Simulation summary

## Al18Ni9CoMn8 (C2/m)
DFT-r2SCAN results
energy of formation: -0.49 eV/atom

## Y16Mo15O46(SO2) (P1)
r²SCAN+U results
volume: 12.5 Å³/atom

## InZnAsSe (R3m), Ag(i)
the study of a defect (r²SCAN+rVV10, against HSE06's band edges) results
defect's formation energy in mid-gap, under the growth that favours it: 1.36 eV
interstitial's formation energy in mid-gap, from its element: 1.36 eV

## VSc6O12 (R-3)
DFT-HSE06 results
theoretical band gap: 0.00 eV

## Sn6Mn6La (P6/mmm)
DFT-r2SCAN results
bulk modulus: 58 GPa

## VTa15Cr16O88 (R3m)
r²SCAN+rVV10 results
net moment: 0.00 μB/atom

## Co3Y (Cmcm)
DFT-r2SCAN results
energy of formation: -0.09 eV/atom

## CrMoP2 (Pmn21)
DFT-r2SCAN results
energy of formation: -0.56 eV/atom